Simulation summary

* ordered Mg0.5Zn0.5Se (R3m): LDA average volume per atom 23.3 Å3/atom
* ordered Si1.5Ge0.5C (Cm): PET-MAD-S 1.6 (machine-learned potential) softest optical mode frequency at q = 0 (negative if unstable) 92.41 1/cm
* GaTe, sheet, +6% uniaxial strain in its plane, at right angles to a shortest lattice vector: WC calculated direct gap Eg,dir 1.145 eV
* ordered WGe0.5Si1.5 (P2/m), [001], [010] shear strain component = +3.38%: SCAN D(E) averaged from about 0.4 eV below to about 0.4 eV above EF 0.127 states/eV per atom
* B2LiNaO4 (I-4), -3.6% [110] uniaxial strain: PBE+D3(BJ) elastic strain energy 6.098 meV per atom, applied uniaxial stress (σ > 0 for tension) -6.773 GPa
* Br2N2NbTi (P-6m2): PBEsol D(E) averaged from about 0.2 eV below to about 0.2 eV above EF 0.414 states/eV per atom
* Bi3Ga2SbTl2 (Pm), (001) in-plane biaxial strain of -2.4%: PBEsol D(E) averaged from about 0.2 eV below to about 0.2 eV above EF 0.482 states/eV per atom, elastic strain energy 4.271 meV per atom, average of the two in-plane principal stresses (tension taken as positive) -0.559 GPa
* AgBiPBr (Pm), at 1.5 GPa: LAK D(E) averaged from about 0.2 eV below to about 0.2 eV above EF 0.234 states/eV per atom
* Ba2FeVO6 (barium iron vanadium oxide) (Pmm2): PBEsol longest V–neighbour distance in the first coordination sphere 1.948 Å
* Li2CS3 (P63/mcm): AM05 softest optical mode frequency at q = 0 (negative if unstable) 51.57 1/cm
* Mo3S5Se3W (Pm), +3% [010] uniaxial strain: PBE+D3(BJ) static dielectric constant κ 13.4
* CuGe (copper germanide) (P6/mmm): optB88-vdW D(E) averaged from about 0.2 eV below to about 0.2 eV above EF 0.420 states/eV per atom
* double perovskite Cl6Cs2NaY: LAK calculated direct gap Eg,dir 5.712 eV
* GeTaVS6, sheet: LDA nearest-neighbor distance averaged over all atoms 2.362 Å, thickness t measured between outermost atomic centres 2.746 Å, lattice parameter along the a axis 5.893 Å, mean Ge-site bond distance (CN = 6) 2.420 Å
* ordered Al0.5Ga1.5O3 (Cm), (010) in-plane biaxial strain of -1%: GFN1-xTB (tight binding) elastic strain energy 1.747 meV per atom, average of the two in-plane principal stresses (tension taken as positive) -2.568 GPa
* BiSe2Te2V (P2/m): PBE+D3(BJ) mean Bi-site bond distance (CN = 6) 2.939 Å
* Mg4As2S (P-6m2), P-6m2 order with 50% unlike pairs: r²SCAN (remark: doubtful: it includes the strain energy of another functional's geometry) energy measured from that of the P-6m2 ordering with an unlike-pair fraction of 100% 131.7 meV per atom
* Ta-Ru-Al compound Ta4RuAl11 (C222): MACE-MPA-0 (machine-learned potential) average volume per atom 15.4 Å3/atom
* Ge2Au2Te5 (P-3m1), P-3m1 order with 14% unlike pairs: vdW-DF2 D(E) averaged from about 0.4 eV below to about 0.4 eV above EF 0.477 states/eV per atom
* CaCu5-type LaNi5 (P6/mmm), +1.5% biaxial strain in the (11-20) plane: PBEsol spin polarization around the Fermi energy -26.85 %, maximum local spin moment 0.323 Bohr magnetons, elastic strain energy 4.313 meV per atom, average of the two in-plane principal stresses (tension taken as positive) 3.513 GPa
* ordered Zr0.2Ti0.8N (C2/m), -2% [010] uniaxial strain: LDA calculated bandgap energy 0.00 eV
* Ru2Rh3CoAl6 (Pmmm): MACE-MPA-0 (machine-learned potential) bulk elastic modulus 199 GPa
* CdSeTe2Zn2 (Cm): PBE0@PBE calculated direct gap Eg,dir 2.187 eV
* AlGa3PSb3 (Cm): PET-MAD-S 1.6 (machine-learned potential) θD from the mean sound velocity 284.2 K